DFT results

formula & symmetry & case & functional & remark & result \\
\hline
BiAgSr$_{3}$O$_{6}$ & R-3c, rhombohedral & - & r²SCAN & - & root-mean-square displacement of Ag along one axis at 298 K 0.149 Å; root-mean-square displacement of Sr along one axis at 298 K 0.088 Å; root-mean-square displacement of Bi along one axis at 298 K 0.065 Å; root-mean-square displacement of O along one axis at 298 K 0.102 Å \\
ZnYF$_{5}$ & C2/c, monoclinic & free carriers (electrons) & r2SCAN+SOC & - & S (600 K, doping 1e+18 cm⁻³) -514 μV K⁻¹; S (600 K, doping 1e+19 cm⁻³) -318 μV K⁻¹; S (600 K, doping 1e+20 cm⁻³) -139 μV K⁻¹ \\
Sn5O6 & P21/c & - & r2SCAN+rVV10 & - & root mean square displacement (RMSD) of Sn along the crystallographic a axis at 298 K 0.102 Å; u$_{rms}$(Sn) along b at 298 K 0.090 Å; rms displacement of Sn along c at 298 K 0.092 Å; root mean square displacement (RMSD) of O along the crystallographic a axis at 298 K 0.117 Å; u$_{rms}$(O) along b at 298 K 0.108 Å; rms displacement of O along c at 298 K 0.096 Å \\
NbLaCa$_{2}$O$_{6}$ & R3, rhombohedral & - & r²SCAN & signs depend on the cell's orientation & piezoelectric stress coefficient e$_{11}$ -0.21 C/m²; piezoelectric stress coefficient e$_{14}$ 0.24 C/m²; piezoelectric stress coefficient e$_{15}$ 0.93 C/m²; piezoelectric stress coefficient e$_{22}$ 0.19 C/m²; piezoelectric stress coefficient e$_{31}$ 0.17 C/m²; piezoelectric stress coefficient e$_{33}$ 0.95 C/m² \\
SrPd3O6 & Cmmm & at 300 K & r²SCAN & - & κ$_{L}$ along a in a single 100 nm grain 15 W/m·K; phonon thermal conductivity in the b direction inside one 100 nm grain 13 W/m·K; grain-interior phonon thermal conductivity parallel to c at 100 nm grain size 19 W/m·K \\
HoNiAl & P-62m & - & r²SCAN & - & energy of the highest-frequency phonon mode 40 meV \\
GaMnAg$_{2}$Se$_{4}$ & I-4, tetragonal & T/K = 300 & r2SCAN+rVV10 & - & frequency at 50% cumulative lattice thermal conductivity for 100 nm grains 29 cm⁻¹; frequency at 90% cumulative lattice thermal conductivity for 100 nm grains 91 cm⁻¹ \\
Sr$_{2}$NaIO$_{6}$ & P2$_{1}$/c, monoclinic & T/K = 300 & r²SCAN & - & median mean free path of heat carriers 24 nm; thermal-conductivity-weighted median phonon group velocity 2.8 km/s; median lifetime of the phonons responsible for heat conduction 8.6 ps \\
CaMg2CrN4 & Pmn21 & - & r²SCAN & - & root-mean-square displacement of Ca along one axis at 0 K 0.050 Å; root-mean-square displacement of Mg along one axis at 0 K 0.052 Å; root-mean-square displacement of Cr along one axis at 0 K 0.035 Å; root-mean-square displacement of N along one axis at 0 K 0.056 Å \\
rubidium calcium tantalate (RbCa$_{2}$Ta$_{3}$O$_{10}$) & P4/mmm, tetragonal & p-type transport & HSE06+SOC & - & S (600 K, doping 1e+18 cm⁻³) 789 μV K⁻¹; S (600 K, doping 1e+19 cm⁻³) 590 μV K⁻¹; S (600 K, doping 1e+20 cm⁻³) 391 μV K⁻¹; S (600 K, doping 1e+21 cm⁻³) 188 μV K⁻¹ \\
Ga(NH3)F3 & Aem2 & holes & r2SCAN+SOC & The holes are so heavy that they may hop rather than move in bands, which the calculation assumes & S (600 K, doping 1e+18 cm⁻³) 872 μV K⁻¹; S (600 K, doping 1e+19 cm⁻³) 673 μV K⁻¹; S (600 K, doping 1e+20 cm⁻³) 475 μV K⁻¹; S (600 K, doping 1e+21 cm⁻³) 276 μV K⁻¹ \\
InMg$_{2}$CuS$_{4}$ & I-42m, tetragonal & - & r²SCAN & - & largest component of the Pockels tensor 1.36 pm/V; (n³r)_max 18.0 pm/V; maximum electro-optic figure of merit n³r/ε (ε along the field) 2.25 pm/V \\
CaGeTe$_{2}$ & Pm, monoclinic & - & r2SCAN and r2SCAN+rVV10 & signs depend on the cell's orientation & EO coefficient r42 2.75 pm/V; EO coefficient r23 -1.38 pm/V; EO coefficient r53 -0.65 pm/V; EO coefficient r51 -0.32 pm/V \\
GaInCu$_{2}$O$_{4}$ & P-3m1, trigonal & - & r²SCAN & - & atomic volume 12.3 A^3/atom \\
GaLaOS$_{2}$ & Pca2$_{1}$, orthorhombic & - & r²SCAN & signs depend on the cell's orientation & d$_{15}$ 0.6 pC/N; d$_{24}$ 3.4 pC/N; d$_{31}$ 0.9 pC/N; d$_{32}$ 1.2 pC/N; d$_{33}$ -1.1 pC/N \\
CuC6N2H4SCl & Ima2 & - & r2SCAN+rVV10 and r2SCAN & - & dominant Raman mode frequency 102 cm⁻¹; area % of the strongest Raman peak 14; Raman efficiency of the strongest peak 2700 ×10⁻⁹ per cm per sr; Raman scattering efficiency dS/dΩ summed over all modes 20000 ×10⁻⁹ per cm per sr; directionally averaged high-frequency permittivity 4.53 \\
stannite-type copper cobalt tin sulfide & - & T/K = 600 & r²SCAN & - & κ$_{L}$ along a 4.5 W/m·K; b-axis lattice thermal conductivity 4.5 W/m·K; c-axis phonon thermal conductivity k$_{ph}$ 4.1 W/m·K \\
ferric chloride (FeCl$_{3}$) & P312, trigonal & T/K = 600 & r2SCAN+U+rVV10 & - & κ$_{L}$ along a 2.3 W/m·K; b-axis lattice thermal conductivity 2.3 W/m·K \\
Ga$_{4}$YLi & P-6m2, hexagonal & p-type transport & HSE06+SOC & - & S (900 K, doping 1e+18 cm⁻³) -33 μV K⁻¹; S (900 K, doping 1e+19 cm⁻³) -32 μV K⁻¹; S (900 K, doping 1e+20 cm⁻³) -25 μV K⁻¹; S (900 K, doping 1e+21 cm⁻³) 40 μV K⁻¹ \\
tetragonal BaDy$_2$PdO$_5$ & P4/mbm & - & r²SCAN & - & static dielectric constant ε$_{0}$ 22.7 \\
SrBi2O6 & P63/mcm & electrons & r2SCAN+SOC & - & S (300 K, doping 1e+18 cm⁻³) -390 μV K⁻¹; S (300 K, doping 1e+19 cm⁻³) -200 μV K⁻¹; S (300 K, doping 1e+20 cm⁻³) -64 μV K⁻¹ \\
In$_{2}$Pd$_{8}$Se & P4/mmm, tetragonal & - & r²SCAN & - & F$_{vib}$ including zero-point energy at 50 K 24 meV/atom; F$_{vib}$ including zero-point energy at 100 K 19 meV/atom; F$_{vib}$ including zero-point energy at 200 K -5 meV/atom; F$_{vib}$ including zero-point energy at 298 K -40 meV/atom; F$_{vib}$ including zero-point energy at 600 K -190 meV/atom; F$_{vib}$ including zero-point energy at 1000 K -450 meV/atom \\
CaBr2·6H2O & P321 & - & r2SCAN+rVV10 and r2SCAN & - & frequency of the strongest IR mode 3526 cm⁻¹; band strength A of the most intense IR absorption 4845 km/mol; total intensity of the IR-active modes 17296 km/mol; highest polar longitudinal optical phonon frequency 3654 cm⁻¹ \\
NaSr3BiO6 & R-3c & electrons & r2SCAN+SOC & - & max. power factor/τ (T = 300 K) 2.8 ×10¹⁰ W/(m K² s); max. power factor/τ (T = 600 K) 7.4 ×10¹⁰ W/(m K² s); max. power factor/τ (T = 900 K) 13 ×10¹⁰ W/(m K² s) \\
CdHg$_{3}$Se$_{4}$ & Pmn2$_{1}$, orthorhombic & free carriers (electrons) & r2SCAN+SOC & The undoped crystal's own electrons and holes change the coefficient by 10 μV/K or more up to 10¹⁸ per cm³ at 300 K, up to 10¹⁸ at 600 K and up to 10¹⁹ at 900 K, and the second set's often at heavier doping and lower temperature too. Those values hang on the gap, and on giving electrons and holes the same relaxation time. r2SCAN can close a real gap. HSE06 gives these bands a gap of 0.21 eV & S (900 K, doping 1e+18 cm⁻³) -74 μV K⁻¹; S (900 K, doping 1e+19 cm⁻³) -86 μV K⁻¹ \\
Ni2MnSnO6 & R3 & at 600 K & r2SCAN+U & - & median mean free path of heat carriers 44 nm; thermal-conductivity-weighted median phonon group velocity 3.7 km/s; median lifetime of the phonons responsible for heat conduction 9.5 ps \\
Ir$_{3}$Zr$_{5}$ & P6$_{3}$/mcm, hexagonal & - & r²SCAN & - & superconducting pairing gap 0.59 meV; relative variation of the superconducting energy gap Δ 59 %; London penetration depth λ$_{L}$ 96 nm; coherence length in the superconducting state 53 nm; electronic heat capacity coefficient renormalised by electron-phonon coupling 27 mJ/(K² mol of formula units); density of states at the Fermi level for both spins 0.83 per eV per atom \\
Ca3Cu2Zn2P4 & P-3m1 & - & r²SCAN & - & static dielectric constant ε$_{0}$ 18.0 \\
trigonal lithium niobate & - & free carriers (electrons) & PBEsol on HSE06 bands+SOC & Along at least one direction, the mobility isn't converged; The power factor isn't converged with the carriers' mesh of wavevectors & effective DOS at 300 K 27 ×10¹⁹ per cm³; model-predicted Seebeck coefficient α at a doping level of 1e18 cm⁻³ and T = 300 K -650 μV K⁻¹; modeled maximum power factor at 300 K 10 μW/(cm K²); high-frequency dielectric constant 4.60; static dielectric constant ε$_{0}$ 33.4; energy of the highest-frequency phonon mode 110 meV \\
Sn$_{2}$SeS$_{3}$ & Cm, monoclinic & - & r2SCAN+rVV10 and r2SCAN & - & C$_{44}$ 39.4 GPa; C$_{55}$ 25.9 GPa; C$_{66}$ 16.4 GPa; C$_{15}$ -10.0 GPa; C$_{25}$ -9.0 GPa; C$_{35}$ -32.1 GPa \\
SrZnNiP$_{2}$O$_{8}$ & P-1, triclinic & - & r2SCAN+U & without LO-TO splitting & highest phonon wavenumber at q = 0 (without LO–TO splitting) 1163 cm⁻¹ \\
Hg2Mn3O8 & C2/m & at 300 K & r2SCAN+U & - & median mean free path of heat carriers 24 nm; thermal-conductivity-weighted median phonon group velocity 2.5 km/s; median lifetime of the phonons responsible for heat conduction 11 ps \\